Formula	System	Method	Remark	Initial-state O 1s binding-energy shift (relative to its element's mean in the defect-free film) [eV]	Initial-state O 1s binding-energy shift (relative to the same atom without the defect) [eV]
low-density a-InGaZnO₄ model with ρ = 5.53 g·cm⁻³	O atom (bonded to 2 In and 1 Ga; 3.78 Å from the defect) at an O vacancy holding one H (charge -1; as H on metal; the missing O was bonded to 4 In; nearest metals In at 1.9 Å, In at 2.0 Å, In at 2.5 Å, In at 2.7 Å and Ga at 3.6 Å)	r2SCAN meta-GGA	not checked against measurements; a learned potential made the glass; metals trap two of the electrons, and in HSE06 such forms are almost never as stable as charge +1; includes a lasting rearrangement of the glass; without the cell's charged background, about 0.2 eV higher per unit of positive charge; with the core hole its sign may differ	-0.10	-0.49